Computed values

HfPd$_9$Zn$_2$ (P4/mmm) was studied in WC, where its density of states within about 0.4 eV of the Fermi level equals 0.798 states/eV per atom.